crystal, space group, functional, result
Na2ZnGeO4, Pc, DD-r2SCANH with spin-orbit coupling, "bandgap difference (lowest direct − fundamental, DD-r2SCANH) 0.03 eV"
CaFeB, P4/nmm, r2SCAN+rVV10, crystal density 3.37 g/cc; energy relative to competing phases 88 meV per atom; cohesive energy per atom 4.62 eV atom⁻¹; DOS at EF 0.57 per eV per atom
Y2Ir2Ge, C2/c, r²SCAN, formation energy per atom -0.95 eV atom⁻¹
(101)-oriented Cd2Ge2As3N surface, C2, r²SCAN, surface energy 0.61 J m⁻²
CdAlSbTe, R3m, derived from G0W0@HSE06, G0W0 correction to the HSE06 band gap 0.35 eV
pseudocubic Si3P4, P-43m, HSE, calculated band gap Eg 1.01 eV
Ni3CdGe2, P6/mmm, r²SCAN, V/N 14.6 Å³/atom
LiNO3, R-3c, DD-r2SCANH, calculated band gap Eg 7.83 eV